Calculated properties

When HfWCSi [R3m] is calculated with TPSS, the mean density of states in a window of roughly ±0.2 eV centred on E_F is 0.299 states/eV per atom and the average v_F is 3.607 10⁵ m/s. We ran DFT (PBEsol) on Pt₅Cu₃ [Cmmm] and found that its mean density of states in a window of roughly ±0.2 eV centred on E_F is 0.838 states/eV per atom, its G_Hill is 75.60 GPa, its polycrystalline Young's modulus (Hill) is 205.4 GPa, its ν_H is 0.358, its polycrystalline longitudinal sound velocity is 4.413 km s⁻¹ and its transverse elastic wave velocity in the polycrystal is 2.073 km s⁻¹. When cubic barium lead oxide [Pm3̄m] is calculated with hybrid DFT (HSE06), the mean density of states in a window of roughly ±0.2 eV centred on E_F is 0.075 states/eV per atom. When Sn4HgSe5 [I4/mmm] is calculated with WC, the mean density of states in a window of roughly ±0.2 eV centred on E_F is 0.236 states/eV per atom. When TiNi6Pb [P4/mmm] is calculated with r2SCAN+rVV10, the mean density of states in a window of roughly ±0.2 eV centred on E_F is 0.445 states/eV per atom. When MgTaCu4 [F-43m] is calculated with MS0, the mean density of states in a window of roughly ±0.2 eV centred on E_F is 0.636 states/eV per atom. We ran SCAN on CrB-type ScSi [Cmcm] and found that its mean density of states in a window of roughly ±0.2 eV centred on E_F is 0.485 states/eV per atom and its average v_F is 4.620 10⁵ m/s. When Zn₂InSb₂ [I4/mmm] ((110) biaxial strain, ε_∥ = +2.4%, ε_⊥ = 0) is calculated with hybrid DFT (HSE06), the mean density of states in a window of roughly ±0.2 eV centred on E_F is 0.270 states/eV per atom, the E_strain is 6.469 meV per atom and the average in-plane stress (tensile positive) is 1.534 GPa. We ran WC on Mn₃Sn [Pm3̄n] (at the lattice parameters of V₃Sn) and found that its mean density of states in a window of roughly ±0.2 eV centred on E_F is 1.311 states/eV per atom, its spin polarization P close to the Fermi level is -34.69 % and its largest on-site spin moment is 3.211 μB. Measurements on unstrained Mn3Sn (phase not stated) find an ordered moment of 3 μB (for Mn, approximate, non-collinear 120 degree order). When CrPt₄ [I4/m] is calculated with PBEsol+SOC (remark: not the ground state), the mean density of states in a window of roughly ±0.2 eV centred on E_F is 1.401 states/eV per atom, the largest on-site spin moment is 2.397 μB and the maximum absolute local orbital moment is 0.163 μB. When CoAl₃ [P6₃/mmc] (under uniaxial strain of +2.25% in the [0001] direction) is calculated with hybrid DFT (HSE06), the mean density of states in a window of roughly ±0.2 eV centred on E_F is 0.145 states/eV per atom, the E_strain is 6.146 meV per atom and the uniaxial stress σ (positive in tension) is 6.271 GPa. We ran DFT (PBEsol) on V₂CrMo [P4/mmm] (at the lattice parameters of V₂CrMn) and found that its mean density of states in a window of roughly ±0.2 eV centred on E_F is 0.642 states/eV per atom, its average v_F is 6.451 10⁵ m/s, its G_Hill is 111.3 GPa, its polycrystalline Young's modulus (Hill) is 302.9 GPa, its elastic stiffness coefficient c11 is 500.3 GPa and its elastic stiffness coefficient c12 is 336.7 GPa.